DFT-LDA run on PdPtS2 (I4_122) (remark: doubtful: it includes the strain energy of another functional's geometry) finished: excess enthalpy over a mechanical mixture of P42/mmc PtS and P42/mmc PdS = -0.443 meV per atom